{"formula": "RuTiCN", "sg": "P3̄m1", "xc": "HSE06 hybrid DFT", "electronic density of states near the Fermi level (within about 0.2 eV) [states/eV per atom]": 0.470}
{"formula": "ZrMo₂S₃Te₃", "sg": "P3m1", "case": "on the lattice of Hf2ZrS3Te3", "xc": "AM05+SOC", "electronic density of states near the Fermi level (within about 0.2 eV) [states/eV per atom]": 0.815, "maximum spin magnetic moment on a single atom [μB]": 0.001}
{"formula": "Cu₇Ir", "sg": "P4/mmm", "xc": "DFT (PBEsol)", "electronic density of states near the Fermi level (within about 0.2 eV) [states/eV per atom]": 0.489, "isotropic shear modulus μ (Hill approximation) [GPa]": 59.94, "isotropic Young's modulus in the Voigt–Reuss–Hill (VRH) scheme [GPa]": 162.7, "elastic modulus C11 [GPa]": 227.8, "elastic modulus C12 [GPa]": 173.7, "elastic modulus C13 [GPa]": 170.3}
{"formula": "VZrHf₂N₄", "sg": "Pmm2", "case": "on the lattice of Hf2ZrTaN4", "xc": "TM", "electronic density of states near the Fermi level (within about 0.2 eV) [states/eV per atom]": 0.471}
{"formula": "B2 MnNi", "sg": "Pm3̄m", "case": "-1.6% uniaxial strain along [110]", "xc": "HSEsol", "electronic density of states near the Fermi level (within about 0.2 eV) [states/eV per atom]": 0.129, "spin polarisation in the vicinity of the Fermi level [%]": 99.99, "maximum spin magnetic moment on a single atom [μB]": 4.021, "E_strained − E_unstrained [meV per atom]": 1.939, "stress along the uniaxial loading direction (positive for tension) [GPa]": -3.648}
{"formula": "Al₄MgSr", "sg": "P6/mmm", "case": "-1% uniaxial strain along [11-20]", "xc": "HSE06 hybrid DFT", "electronic density of states near the Fermi level (within about 0.2 eV) [states/eV per atom]": 0.397}
{"formula": "TiNi4Al5", "sg": "P4/mmm", "case": "on the lattice of CoNi4Al5", "xc": "HSE06 hybrid DFT", "electronic density of states near the Fermi level (within about 0.2 eV) [states/eV per atom]": 0.313}
{"formula": "Sn₂CuPd", "sg": "Fm3̄m", "xc": "DFT (PBEsol)", "electronic density of states near the Fermi level (within about 0.2 eV) [states/eV per atom]": 0.480, "average Fermi velocity [10⁵ m/s]": 9.238, "elastic modulus C11 [GPa]": 106.0, "elastic modulus C12 [GPa]": 101.9, "elastic modulus C44 [GPa]": -2.87}